First-principles data

compound; symmetry; system; functional; net moment [μB/atom]
LiCrTiO4; Imma; +2.4% biaxial strain in the (010) plane; LDA; 0.0